DFT results

crystal  symmetry  theory  remark  effective mass of electrons [m₀]
Ba2La2O2S3  C2/m  GGA-PBEsol  doubtful: it relaxed to a cell whose proportions differ from the given one's by over 8%  0.75
Mg2Mn2S3Se  R3m  r²SCAN  not the ground state; doubtful  1.86
Cu2CdSiSe2Te2  C2  GGA-PBEsol  -  0.06
NaCuAsO4  I-4  r²SCAN  doubtful  6.88
K2MgGeCl6  R-3  r²SCAN+SOC  doubtful  0.57
CsRbLi2Zn2O4  C222  r²SCAN+D3(BJ)-ATM  -  0.35
Ca2SiO4  P21/m  r²SCAN+D3(BJ)-ATM  -  0.47
Li2PbBr4  C2/m  rev-vdW-DF2  -  0.40
TiSiC2  R3m  GGA-PBEsol  doubtful  0.77
Ba2V2O7  C2/m  r²SCAN-L  doubtful  2.71
ZrSnPtS4Se2  Cm  SCAN  -  0.69
InFBrI  R3m  r²SCAN+D3(BJ)  -  0.21
CuAgCdSiSe2Te2  P1  r²SCAN  -  0.10
Li9BiSb2  Immm  DFT-LDA  doubtful  0.38
Al4SeS5  Cm  DFT-LDA  doubtful  0.39
Ba2ScO3Cl  P4/nmm  GGA-PBEsol  -  0.57